First-principles data

scheelite CaCrO4 was studied in r²SCAN, where its in-plane (ab) hole effective mass equals 3.8 m_e and its mh* (∥ c) equals 6.1 m_e. S4 Sb1 Tl3 [No. 2] was studied in r2SCAN+rVV10, where its n-type DOS effective mass equals 0.62 m_e, its NC (300 K) equals 1.2e+19 cm^-3, its energy separation between the two lowest conduction bands equals 0.20 eV, its hole effective mass mh* equals 0.99 m_e, its hole density-of-states effective mass equals 2.5 m_e and its NV (300 K) equals 1e+20 cm^-3. Within r2SCAN+rVV10, Br6 Fr1 K5 [No. 12] is found to have a ΔE(VB1–VB2) of 0.00 eV. Within r²SCAN, Ag1 Ca2 In1 [No. 51] is found to have an E_f of -0.43 eV atom⁻¹. Within r2SCAN+rVV10, Cl6 Cs1 Hf1 Tl1 [No. 163] is found to have an average volume per atom of 35.0 Å³/atom. Within r²SCAN, O6 Ru1 Sb2 [No. 136] is found to have a shear modulus of 86.1 GPa, a Young's modulus of elasticity of 225 GPa, a Poisson's ratio (μ) of 0.30, a ρ of 6.98 g/cc, an incompressibility K of 189 GPa and an AU of 2.5. Within r²SCAN, Sc2Pd4GaAl [P-3m1] is found to have an unscreened Drude plasma energy of 5.00 eV, a smallest eigenvalue of the unscreened plasma frequency tensor of 3.92 eV, an energy of the lowest-lying plasmon of 12.40 eV, a plasmonic quality factor −ε1/ε2 at 633 nm of 0.19, a solar absorptance αs (opaque) of 40 % and a luminous transmittance of a 10 nm thick film of 43 %. Within r2SCAN+rVV10, C11H9N3 [No. 2] is found to have a hull distance of 281 meV atom⁻¹, a cohesive energy (E_coh) of 5.14 eV atom⁻¹ and a ρ of 1.40 g/cc. Within r2SCAN+rVV10 shifted to the HSE06 gap, Bi2 Se4 V1 [No. 12] is found to have a refractive index at 589 nm normal to the ab plane of 3.28, a na(589 nm) of 3.94 and a n (E ∥ b, λ = 589 nm) of 4.10. Within r²SCAN, Gd3 Pt2 Tl3 [No. 189] is found to have a mean Bader atomic volume of gadolinium of 17.8 Å3, a mean Bader atomic volume of platinum of 26.8 Å3 and a mean Bader atomic volume of thallium of 29.1 Å3. Within r2SCAN+rVV10, Sr2YNpS6 [P21/c] is found to have a hull distance of 80 meV atom⁻¹, a cohesive energy (E_coh) of 5.26 eV atom⁻¹, a ρ of 4.52 g/cc and a DFT+SOC formation energy of -2.114 eV atom⁻¹. Within r²SCAN, Ni2 Ru1 Y8 [No. 12] is found to have a magnetization of 0.022 T and a P(EF) of -7 %. Within r²SCAN, Fe4IrAl5 [Pmmm] is found to have an average volume per atom of 12.6 Å³/atom. Within r²SCAN, AgCuSe3 [C2/c] is found to have a main component Vzz of the EFG tensor at Cu of -2.81 ×10²¹ V/m², a copper electric field gradient (EFG) asymmetry parameter of 0.72, a Cu quadrupolar coupling magnitude of 14.9 MHz and a highest NQR transition frequency for Cu of 8.09 MHz. Within r2SCAN+U, Ba2 Cu1 O6 W1 [No. 139] is found to have a hull distance of 4 meV atom⁻¹ and a ρ of 7.61 g/cc. Within HSE, Cu1 N1 O3 [No. 167] is found to have a calculated minimum direct band gap of 1.63 eV and a calculated band gap with SOC of 1.56 eV. Rb4K3LiBr8 [R-3m] was studied in HSE, where its calculated band gap with SOC equals 5.27 eV. Y2Cu3Zn [Cm] was studied in r²SCAN, where its per-atom electron population of the occupied Y(4d) states equals 2.4, its mean energy of the filled yttrium 4d states measured from the Fermi level equals -2.18 eV, its per-atom electron population of the occupied Cu(3d) states equals 9.7, its mean energy of the filled copper 3d states measured from the Fermi level equals -3.21 eV, its per-atom electron population of the occupied Zn(3d) states equals 9.9 and its mean energy of the filled zinc 3d states measured from the Fermi level equals -7.38 eV. Within r²SCAN, Ca4 Cu1 [No. 12] is found to have a width of the hyperbolic region of 0.00 eV and a mean interband ε″ (800–2500 nm) of 30. Within r2SCAN+rVV10, ordered BaSe0.5S0.5 [No. 59] is found to have an n-type DOS effective mass of 1.0 m_e, a NC (300 K) of 2.5e+19 cm^-3, an energy separation between the two lowest conduction bands of 0.00 eV, a hole effective mass mh* of 0.86 m_e, a hole density-of-states effective mass of 2.2 m_e and a NV (300 K) of 8.1e+19 cm^-3. Sc2 Zn3 Zr1 [No. 164] was studied in r²SCAN, where its (ρλ)_max (worst transport axis) equals 21.5 ×10⁻¹⁶ Ω m². Within HSE, C9H6FeO8 [P-1] is found to have a calculated minimum direct band gap of 3.69 eV and a calculated band gap with SOC of 3.66 eV. Within r²SCAN, Au6 In1 Sn1 [No. 139] is found to have an incompressibility of 112 GPa. Within r2SCAN+U+rVV10, Bi1 Cl6 Mn1 Tl1 [No. 163] is found to have an in-plane (ab) hole effective mass of 3.1 m_e and a mh* (∥ c) of 1.8 m_e.